DFT results

* O33 V13 [Cm]: r²SCAN+U (remark: the magnetic order is undecided) net magnetic moment 0.02 μB/atom
* Ca8 Cu1 Gd15 O32 [C2/m]: r²SCAN (remark: the magnetic order is undecided) net magnetic moment 0.12 μB/atom